| crystal | symmetry | method | result |
|---|---|---|---|
| VP₂ | C2/m, No. 12 | PBEsol | cell volume per atom 13 Å3/atom |
| Li6NO5I | F-43m | LDA | conduction-band effective mass 1.02 mₑ |
| KNaLi₂S₂ | P4mm, No. 99 | HSE06 | calculated Eg (direct) 3.704 eV |
| SbTe₅ | P2/m, No. 10 | r2SCAN-L | enthalpy of formation 0.0 eV atom⁻¹ |